{"formula": "Nb4CAs3", "sg": "#156", "xc": "PET-MAD-S 1.6 (machine-learned potential)", "bulk modulus [GPa]": 177}
{"formula": "SnPb3Se4", "sg": "#65", "xc": "GGA-PBEsol", "bulk modulus [GPa]": 54}
{"formula": "Ni6FeCo", "sg": "#225", "xc": "MEAM (force field)", "bulk modulus [GPa]": 189}
{"formula": "Zn6MgO7", "sg": "#8", "xc": "SevenNet-0 (machine-learned potential)", "bulk modulus [GPa]": 127}
{"formula": "HfSSe", "sg": "#156", "xc": "optB88-vdW", "bulk modulus [GPa]": 37}
{"formula": "HfSiC2", "sg": "#156", "xc": "PET-MAD-S 1.6 (machine-learned potential)", "bulk modulus [GPa]": 170}
{"formula": "spinel cadmium indium oxide", "sg": "#227", "case": "on the lattice of ZnIn2O4", "xc": "PET-MAD-S 1.6 (machine-learned potential)", "bulk modulus [GPa]": 219}
{"formula": "Zr3VN4", "sg": "#65", "xc": "PET-OMat-S (machine-learned potential)", "bulk modulus [GPa]": 234}
{"formula": "AlGa3AsP2Sb", "sg": "#39", "xc": "PET-OMat-S (machine-learned potential)", "bulk modulus [GPa]": 63}
{"formula": "Ti2KCP", "sg": "#99", "xc": "GGA-PBEsol", "bulk modulus [GPa]": 51}
{"formula": "titanium", "sg": "#225", "xc": "revTPSS", "bulk modulus [GPa]": 117, "experiment": "Ti (hcp, P63/mmc): bulk modulus = 110 GPa"}
{"formula": "caesium", "sg": "#229", "xc": "PBE+D4", "bulk modulus [GPa]": 2, "experiment": "bulk modulus = 2 GPa (298 K, isothermal)"}
{"formula": "MnHfSr2O6", "sg": "#123", "xc": "CHGNet 0.3.0 (machine-learned potential)", "remark": "not the ground state", "bulk modulus [GPa]": 133}
{"formula": "NaCl-type tin antimonide", "xc": "PET-OMat-S (machine-learned potential)", "bulk modulus [GPa]": 48}
{"formula": "Al3InZn2", "sg": "#42", "xc": "MACE-MPA-0 (machine-learned potential)", "bulk modulus [GPa]": 58}
{"formula": "Mg4As2Se", "sg": "#123", "xc": "MACE-MPA-0 (machine-learned potential)", "bulk modulus [GPa]": 50}